When interstitial Li in zinc-blende ZnSe in F-43m is calculated with DD-RSH-CAM, the closest lithium–selenium distance, charge state +1 is 2.43 Å.